Task: estimate the RPBE//r²SCAN+rVV10 result for the reaction O-H* + V(NMe2)4 → O-V(NMe2)3* + HNMe2 (first ligand exchange) on SiO2(101) surface (α-cristobalite) bearing 4.9 OH/nm² as single silanols (1.63 nm² surface cell) (remark: r2SCAN+rVV10 missed its lab check on barriers; a lower path may exist).
Answer: energy barrier measured from the adsorbed state 0.25 eV, ΔE‡ measured from the infinitely separated reactants 0.36 eV, energy barrier of the reverse surface reaction, from adsorbed products -0.14 eV and effective energy barrier including the desorption step (largest climb from any state to any later state) 0.50 eV

Q: What does HISS give for O vacancy with 2 added F atoms near the monoclinic HfO2(001)/amorphous SiO2 interface (within non-crystalline SiO2, 6.2 Å from interface no. 1) (remark: one site in one model; not checked against measurements)?
A: The E_b relative to 2 free F atoms (positive if bound), at fixed charge q = 0 is 10.50 eV and the binding energy (positive if bound) relative to 2 free F atoms (Fermi level at the CBM of monoclinic HfO2) is 10.50 eV.

Q: What does ωB97X-D3(BJ) give for gaseous Mo(SiH2Br)Br3?
A: The μ_tot is 1.57 D.

Q: What does harmonic transition-state theory on rev-vdW-DF2 give for the dissociation step *W(CH₃)Br₄ → *WBr₄ + *CH₃ on the (110) facet of W (remark: this method missed its lab check on barriers; the saddle has no imaginary mode on a rigid slab; further bonds break past the saddle)?
A: The log10(k_f/s⁻¹) at 200 °C is 12.2, the log10(k_f/s⁻¹) at 300 °C is 12.2 and the log10(k_f/s⁻¹) at 400 °C is 12.2.

Task: estimate the r²SCAN+rVV10 result for the reaction Mo(CO)6 → Mo(CO)5* + CO* (dissociative adsorption) on clean tantalum (110) surface (1.23 nm² surface cell) (remark: the saddle covers only a later part of the step; the saddle may be that of another motion).
Answer: transition-state interatomic distance of the Mo–C bond broken in the reaction 2.59 Å and lower bound on the TS imaginary frequency 68 cm⁻¹

Task: estimate the HSE06 result for oxygen vacancy near the Al2O3/In0.5Ga0.5As(110) interface (0.3 Å into the amorphous Al2O3 from interface 1, the upper (110) face of In0.5Ga0.5As against Al2O3, at a site bonded to 2 Al + 1 Ga) (remark: one site in one model; one charge is only metastable; includes a wider rearrangement of the stack; the carrier is trapped on other atoms nearby; not converged with the cell's size; this method missed its lab check).
Answer: defect transition level above the valence band of In0.5Ga0.5As for charge +1 → 0, without lattice relaxation after the transition 0.52 eV, reorganisation energy released in charge state 0 after vertical charge transition from +1 0.59 eV and total mass-weighted displacement, +1/0 6.3 amu^½ Å

Q: What does r²SCAN + one-dimensional multiphonon theory with HSE06 coupling give for Au at the Ti position in tetragonal TiSrO3 (I4/mcm) (μ_tot(q = +1) = 0 μB, μ_tot(q = 0) = 1 μB) (remark: one charge is never the lowest (negative U); the carrier changes its orbital on the way; depends on the cell's size; may include a distortion of the host itself; from an extrapolated curve; other routes probably dominate; such values missed their lab check badly, and real capture can be far faster)?
A: The direct multiphonon electron capture cross-section at room temperature, charge state +1 is 4e-16 cm².

Task: estimate the PBEsol ΔSCF on r²SCAN+rVV10 geometries result for a Cl atom (in Cl3Zr; bonded to Zr, and to Ge of the surface) of the adsorbed product of the step ZrCl4 → ZrCl3* + Cl* on clean Ge(100)-p(2×2) with buckled dimers (adsorption density 0.78 nm⁻²) (remark: not checked against measurements; the product may have lower forms).
Answer: Cl 2p3/2 XPS chemical shift referenced to the Cl atom bonded to Zr in the free ZrCl4 molecule -2.61 eV

Q: What does r²SCAN+rVV10//rev-vdW-DF2 give for C2H6(ads) → C2H5(ads) + H(ads) on Si-terminated Mo5Si3(110) (remark: not checked against measurements)?
A: The surface reaction energy ΔE, each adsorbate in its own cell is -0.35 eV.

Task: estimate the DD-PBE0 on HSE06 geometries result for Mn at the Hf position in ordered Hf0.5Zr0.5O2 (Pc) (polar orthorhombic phase, Hf and Zr in alternate (001) planes, charge -2, spin 5/2, about C1 symmetry, nucleus: O with 1 Hf at 2.08 Å, 2 Zr at 2.11 to 2.20 Å and 1 Mn at 2.34 Å, 2.34 Å from the atom with the most spin).
Answer: ¹⁷O Fermi contact term -6.00 MHz, A_dip(¹⁷O) (A∥ = A_iso + 2A_dip) -1.22 MHz, ¹⁷O quadrupole coupling constant 1.34 MHz and Voronoi spin population of the atom 0.036 electrons

Q: What does HSE06 on r²SCAN geometries give for a Zn atom (bonded to 5 O; to 4 O without the defect; 3.83 Å from the defect) at an O vacancy (charge +2; the missing O was bonded to 2 In and 2 Zn; nearest metals Zn at 2.3 Å, Zn at 2.4 Å, In at 2.4 Å, In at 2.7 Å and Zn at 2.9 Å) in amorphous ternary oxide containing indium and zinc in a mole ratio of 1 to 5 (remark: such values missed their lab check; a learned potential made the glass)?
A: The zinc-67 quadrupolar coupling C_Q is 21.8 MHz.

Task: estimate the HSE06 result for As on Ga's site next to a vacancy of Ga in zinc-blende GaAs (F-43m) (net spin 2 μB at charge +1 and 1 μB at charge 0) (remark: the same atoms are lower as another defect; the spin is unsure; such values missed their lab check).
Answer: effective vibrational energy ħΩ of the charge +1 state along the +1/0 configuration coordinate 10 meV, energy released on relaxing charge state 0 from the equilibrium geometry of charge state +1 to its own 0.16 eV, S_HR in charge state 0, from the geometry of charge state +1 13 and effective vibrational energy ħΩ of the charge 0 state along the +1/0 configuration coordinate 12 meV

Q: What does r²SCAN give for interstitial hydrogen near the interface between Si2N2O and Si(001) (interface 2, 1.3 Å on the Si side, 2 Si coordination for charge +1, 1 Si coordination for charge -1, E_F = E_V of Si, μ referenced to H2 molecules) (remark: one site in one model; not checked against measurements)?
A: The defect formation energy in charge state +1 is 0.42 eV, the defect formation energy in charge state 0 is 1.01 eV and the defect formation energy in charge state -1 is 1.30 eV.

Q: What does r²SCAN on HSE06 geometries give for a pair made of S at the O position and an O monovacancy in monoclinic Ga2O3 (charge +1, spin 1/2, on the O site with 3 Ga at a mean 1.91 Å and the O site with 3 Ga at a mean 1.91 Å, about C1 symmetry, nucleus: Ga with 5 O at 1.90 to 2.02 Å, 3.54 Å from the atom with the most spin) (remark: this charge is never the stable one)?
A: The ⁶⁹Ga quadrupole coupling constant is 26.9 MHz and the Voronoi spin population of the atom is 0.054 electrons.

Q: What does r²SCAN on HSE06 geometries give for Tc at the Si position in 4H-SiC (4H polytype, charge +1, spin 1, on the quasi-cubic site of Si, about C3v symmetry, nucleus: C with 4 Si at 1.88 to 1.89 Å, 4.81 Å from the atom with the most spin, mean of 3 alike) (remark: in a test radical the isotropic part was over 25% off the all-electron value)?
A: The ¹³C isotropic hyperfine parameter a_iso is 1.45 MHz and the axial component b of the carbon-13 hyperfine tensor (A∥ = a + 2b) is 0.41 MHz.

Q: What does ωB97M-V//r²SCAN+rVV10 give for the reaction SrBr* + F* + SiBr4(g) → SrBr2* + SiFBr3(g) at a top Sr atom (originally bonded to 7 F) on SrF2(111) (1.29 nm² cell) (remark: not checked against measurements; a state may be metastable)?
A: The reaction energy of ligand uptake is -0.73 eV.

Task: estimate the RPBE result for interstitial P in Co (Fm-3m) (ferromagnetic, most stable site, P next to 6 Co, P taken from PH3 with release of H2) (remark: not checked against measurements).
Answer: solution energy without ZPE correction 1.48 eV and E_sol (with ZPE) 1.33 eV

Q: What does LAK on r²SCAN geometries give for C-doped GaP (F-43m, 6.25% of P sites substituted, 1.5×10²¹ cm⁻³) (neutral dopants arranged periodically, fixed undoped r2SCAN cell, without spin-orbit interaction) (remark: not checked against measurements)?
A: The dopant scattering strength for holes 0.29 eV from the band edge at scattering vector 0.81 Å⁻¹, as rms matrix element times cell volume is 5 eV Å³.

Q: What does r²SCAN+rVV10 give for Nb substituting for N in free-standing single-layer h-BN?
A: The charge state with the lowest formation energy at midgap E_F is 0.00 e.

Task: estimate the r²SCAN+rVV10 result for HNMe2 adsorbed on GaN(0001), with three Cl for every four top Ga atoms (non-dissociative adsorption, θ = 0.95 nm⁻²) (remark: not checked against measurements; the slab has an unscreened polarization field).
Answer: electronic adsorption energy ΔE_ads, exothermic negative -0.33 eV

Q: What does B3LYP-D4/C-PCM give for the third transition state in the aqueous cleavage of the Si-N bond of Si(NHSiH3)2(NH2)-NHSiH3 (a cluster model of silicon nitride) by HF with HCl (3 further explicit waters, etchant at 1 mol/L, its parts already together, associative path; at this point: Si-N breaks)?
A: The length of the Si–N bond to the leaving group is 2.828 Å and the imaginary-mode frequency ν_i (magnitude) is 41 cm⁻¹.

Task: estimate the RPBE ΔSCF on r²SCAN+rVV10 geometries result for a C atom (bonded to 3 H and C; one of 2 alike) of intact adsorbed HNEt2 on bare Mo(110) (coverage 0.89 per nm²) (remark: not checked against measurements).
Answer: core-level C 1s binding-energy shift (relative to C bonded to 3 H and C in gaseous HNEt2, after adding the adsorbate-free surface's work function) -1.02 eV

Task: estimate the r²SCAN+rVV10 result for a bilayer of GaSe-type GaInSe2 (Se-In-Ga-Se from the bottom) on GaSe-type GaInSe2 (Se-Ga-In-Se from the bottom) in AbbA BaaB stacking (sites lettered from the bottom, anions in capitals) (remark: not checked against measurements; rough, as the fitted sliding curve is poor).
Answer: rigid-layer shear (C) mode frequency 12.0 cm⁻¹

Q: What does LAK on r²SCAN geometries give for an In atom (bonded to 5 O; 2.70 Å from the defect) at interstitial H (charge +1; as a hydroxyl; nearest metals Ga at 2.5 Å, Zn at 2.6 Å, Ga at 2.7 Å, In at 2.7 Å and In at 2.8 Å) in amorphous indium gallium zinc oxide with an atomic ratio of In:Ga:Zn = 1:1:2 (remark: such values missed their lab check, which had only other elements; a learned potential made the glass; includes a lasting rearrangement of the glass)?
A: The ¹¹⁵In C_Q is 295 MHz.